A complex of Ta at the Hf position and Ba at the Hf position in m-hafnium oxide (spin state with total moment 1 μB for defect charge +2 and 0 μB for defect charge +1) was studied in HSE06 (remark: the host also self-traps holes; such energies were too low in their lab check), where its optical ionization energy (vertical) for hole detrapping from charge +2 equals 2.06 eV.
Within HISS, S at the O position in HfZrO4 (HZO) (space group Pc, No. 7) (at an O site coordinated by 2 Hf and 1 Zr (mean distance 2.11 Å), magnetic moment 1 μB in charge state +3 and 0 μB in charge state +2, metastable configuration in charge state +3) (remark: one charge is never the lowest (negative U); the host also self-traps holes; such values missed their lab check) is found to have an optical ionization energy (vertical) for hole detrapping from charge +3 of 2.35 eV.